Simulation summary

Hf1 Nb1 Te6 Zr1 (P3m1); LDA; DOS within ~0.2 eV of E_F: 0.499 states/eV per atom
Os2 Re1 Si2 Y1 (Cmmm); LDA (remark: doubtful); DOS within ~0.2 eV of E_F: 0.728 states/eV per atom